Calculated properties

AM05 gives HfZr3CN3 (Amm2) (-3.6% uniaxial strain along [001]) a computed band gap of 0.0 eV.

r²SCANh predicts that InN2Sc (P4/mmm) (at 6 GPa) has a computed band gap of 1.7 eV.